HSE06 at r2SCAN's lattice predicts that a defect pair of Si on the As site and the Li interstitial in cubic gallium arsenide (C3v-symmetric defect, net charge 0) has a bond length Li-Si (at the defect, 64-site cell, one k-point) of 2.422 Å and a mean distance from Si to 4 Ga neighbours (for the defect's Si, 64-site cell, one k-point) of 2.408 Å.